According to HSE06, N at the O position (NO) in rutile TiO2 (P42/mnm, tetragonal) (remark: this charge state isn't settled) has a distance from the N atom to its nearest neighbour, O (charge +5) of 1.38 Å, a displacement of the N atom from the lattice site (charge +5) of 1.75 Å, a distance from the N atom to its nearest neighbour, O (charge +4) of 1.33 Å, a displacement of the N atom from the lattice site (charge +4) of 1.35 Å, a distance from the N atom to its nearest neighbour, Ti (charge -1) of 1.87 Å and a displacement of the N atom from the lattice site (charge -1) of 0.01 Å. According to HSE06, N on O's site in HfO2 (Pca21) (on the 4a site with 3 Hf + 1 O neighbours at a mean 2.21 Å) has a distance from the N atom to its nearest neighbour, O (charge +2) of 1.39 Å, a displacement of the N atom from the lattice site (charge +2) of 0.99 Å, a distance from the N atom to its nearest neighbour, O (charge +1) of 1.52 Å, a displacement of the N atom from the lattice site (charge +1) of 0.36 Å, a distance from the N atom to its nearest neighbour, Hf (charge 0) of 2.10 Å and a displacement of the N atom from the lattice site (charge 0) of 0.02 Å. According to HSE06, N at the O position (NO) in β-Ga2O3 (C2/m, monoclinic) (on the 4i site with 3 Ga neighbours at a mean 1.87 Å) has a distance from the N atom to its nearest neighbour, O (charge +1) of 1.53 Å, a displacement of the N atom from the lattice site (charge +1) of 0.59 Å, a distance from the N atom to its nearest neighbour, Ga (charge 0) of 1.88 Å, a displacement of the N atom from the lattice site (charge 0) of 0.03 Å, a distance from the N atom to its nearest neighbour, Ga (charge -1) of 1.80 Å and a displacement of the N atom from the lattice site (charge -1) of 0.06 Å. According to r2SCAN, the N interstitial (N_i) in alpha-quartz GeO2 (remark: this charge state isn't settled) has a distance from the N atom to its nearest neighbour, O (charge +3) of 1.22 Å, a distance from the N atom to its nearest neighbour, O (charge +1) of 1.19 Å, a distance from the N atom to its nearest neighbour, O (charge 0) of 1.27 Å and a distance from the N atom to its nearest neighbour, O (charge -1) of 1.41 Å.